TASK on r²SCAN geometries predicts that β-Ga2O3 (space group C2/m) doped with 1.6×10²¹ cm⁻³ Cl (2.78% substitution on the O sublattice) (r2SCAN cell dimensions of the dopant-free crystal, periodic neutral dopants, site 3-fold coordinated by Ga (1 of these tetrahedral), local point group m, spin-orbit effects excluded) (remark: the same calculation in HSE06 missed its lab check) has an optical (conductivity) effective mass of electrons in the a direction (undoped host, RBA, same carrier density) of 0.517 mₑ, an optical (conductivity) effective mass of electrons in the b direction (undoped host, RBA, same carrier density) of 0.482 mₑ and an optical mass m*_opt normal to the ab plane (undoped host, rigid bands, same electron concentration) of 0.480 mₑ. GGA-PBEsol gives the Cu vacancy at the 60° 1/2⟨110⟩ dislocation in Cu (copper) (space group Fm-3m, no. 225) (b = 1/2⟨110⟩, ξ ∥ ⟨110⟩, (111) glide plane, defect repeated periodically every 7.6 Å along the line) a lowest-energy site to core center distance of 3.4 Å and an excess Voronoi volume of its most stable site in the clean dislocation core of -2.9 %. LAK + Boltzmann transport with a constant relaxation time gives Pd7P3 (space group R-3, no. 148) (r2SCAN-relaxed structure) (remark: the same calculation in r2SCAN missed its lab check on Hall coefficients for a constant mean free path; the mean Hall coefficient's sign depends on the scattering that is assumed) a low-field ordinary Hall constant at 295 K for a field applied along the a direction (positive if hole-like) of -5.22 ×10⁻¹⁰ m³/C, a normal Hall coefficient at 295 K in a weak magnetic field parallel to c (negative for n-type conduction) of -3.33 ×10⁻¹⁰ m³/C and a low-field ordinary Hall constant at 295 K, averaged over field directions (positive if hole-like) of -4.59 ×10⁻¹⁰ m³/C. r²SCAN-D4//PBE0-D3(BJ) predicts that the gas-phase reaction In(NMe2) → InH + MeN=CH2 (remark: not checked against measurements; the saddle lies below the separated products) has a ΔH‡ (298 K), one step of 122.9 kJ/mol. r²SCAN+rVV10 predicts that a Sn atom (bonded to 4 N, and to 2 Ir of the surface) of intact adsorbed Sn(NMe2)4 on clean Ir(111) (coverage 0.98 × 10¹⁴ cm⁻²) (remark: partly dissociated, with a bond stretched by over 18%; at best metastable, as a reacted form is lower) has a shortest Sn–N bond of 2.08 Å, a max. Sn-N bond distance of 2.40 Å, a d(Sn–Ir_surf) of 2.77 Å and a height relative to the topmost heavy atom of the surface before adsorption of 2.4 Å. r²SCAN+rVV10 gives wurtzite GaN with Zn on 4.17% of the cation sites and Nb on 2.08% of the cation sites (stress-free, one quasi-random Ga45Zn2NbN48 cell, uniform polarization reversal through the layered hexagonal structure) (remark: this method missed its lab check; real films switch at far lower fields) a homogeneous-switching coercive field from the path's steepest slope, forward of 36.7 MV/cm and an intrinsic Ec from the steepest slope of the path (backward) of 36.6 MV/cm. optB88-vdW//r²SCAN+rVV10 predicts that the reaction SiMe3(NMe2) → SiMe3* + NMe2* (SiMe3(NMe2) = (dimethylamino)trimethylsilane) on Mo native oxide, modeled as a-MoO3 with 4.1 OH/nm² (cell footprint 1.46 nm²) (remark: r2SCAN+rVV10 missed its lab check on barriers; a lower, reacted state exists; an electron probably moves on adsorption; one patch of a glass that a learned potential made; the adsorbed molecule is an ion) has an activation barrier from the adsorbed state of 1.23 eV. DD-r²SCAN predicts that a N–P defect pair (N_O–P_Si) in α-quartz silica (space group P3221, no. 154) (most favourable atomic arrangement for each defect charge) (remark: not checked against measurements) has a relaxation volume in charge state +1 with the Fermi level at the valence band maximum of -8.9 Å³ and a relaxation volume ΔV_rel of the +1 charge state, Fermi energy at the conduction band edge of 11.8 Å³.